Calculated properties

D019 Co3Mo | mBEEF | near-Fermi-level density of states (DOS, window half-width ≈ 0.2 eV): 0.677 states/eV per atom | spin polarization P close to the Fermi level: 23.50 % | maximum atom-resolved spin moment: 0.690 μB
ordered Sn0.1Ge0.3Si0.6 (space group R3m) | PBEsol | ΔH_f: 0.1 eV/atom
ordered Mg0.25Hg0.75S0.25Se0.75 (space group P3m1) | LDA | elastic stiffness coefficient c44: 8.53 GPa | Poisson's ratio from the Hill-averaged bulk and shear moduli: 0.410 | longitudinal wave speed c_L in a polycrystal: 3.441 km/s | S-wave velocity of the polycrystalline material: 1.341 km/s | Debye temperature from elastic constants: 152.3 K
Ba3BiNa3Sb2 (space group P-62m) | SCAN+rVV10 | ΔH_f: -1.0 eV/atom
Pt6ReZn (space group P4/mmm) | PBEsol | mean atomic volume: 15 Å³ per atom
BaCoZnAl (space group R3m), +1.5% biaxial strain in the (11-20) plane | PBEsol | mean atomic volume: 23 Å³ per atom
NpRu2 (space group Fd-3m) | r2SCAN (remark: doubtful) | magnetization M: 0.8 Bohr magnetons per atom
tetragonal CHN (space group I4mm), under an applied pressure of 1 GPa | HSE06+D3 | volume change: -11.14 %
B3V2Zr2 (space group C2/m), under biaxial strain of -1% in the (010) plane | r2SCAN | near-Fermi-level density of states (DOS, window half-width ≈ 0.2 eV): 0.562 states/eV per atom | elastic strain energy: 2.482 meV/atom | ⟨σ_∥⟩ (tension positive): -2.919 GPa
BaCaPb (space group Pnma) | r2SCAN | distance from calcium to the furthest atom in its first coordination sphere: 3.336 Å
Ta2CoIrGe2 (space group Pmc21), +2.4% biaxial strain in the (100) plane | PBEsol | elastic strain energy: 16.18 meV/atom | ⟨σ_∥⟩ (tension positive): 7.194 GPa
Kr (krypton) (space group P63/mmc) | r²SCAN+D3(BJ) | mean atomic volume: 46 Å³ per atom